HSE06+D3 gives CsOs2O6 (Fd-3m) an Os spin magnetic moment ms of 1.04 μ_B.